Within r2SCAN, Ag3Hg(AsO4)Te (P213) is found to have a density ρ of 7.70 g/cm3 and a decomposition energy (negative if stable) of 52 meV per atom.
Within r2SCAN, sodium molybdate (No. 148) is found to have a net magnetic moment μ of 0.00 μ_B/atom.